Calculated properties

rev-vdW-DF2 predicts that a sheet of FeCl2 (R-3m) (1 layer) has a density of states N(E) averaged over approximately E<sub>F</sub> ± 0.2 eV of 0.802 states/eV per atom, a spin polarization around the Fermi energy of -100 % and a maximum local spin moment of 3.499 Bohr magnetons. GGA-PBEsol predicts that a (11-20) slab of hexagonal MnCoGe (slab thickness = 4.1 Å) has a density of states N(E) averaged over approximately E<sub>F</sub> ± 0.2 eV of 0.868 states/eV per atom, a spin polarization around the Fermi energy of -14.61 % and a maximum local spin moment of 3.133 Bohr magnetons.